low-cristobalite SiO2(101) carrying 4.9 single (Q³) SiOH groups per 100 Å², reaction O-H* + SiCl4 + MeNH2 → O-SiCl3* + MeNH2·HCl (first ligand exchange), simulation box cross-sectional area: 1.63 nm2 by rev-vdW-DF2//r²SCAN+rVV10 (remark: r2SCAN+rVV10 missed its lab check on barriers) -> E_act (adsorbed reactants → TS) 0.43 eV, E_TS relative to the separated reactants -0.87 eV, back-reaction barrier from the surface-bound products 1.46 eV, effective barrier with desorption included (largest climb from any state to a later one along the reaction path) 1.51 eV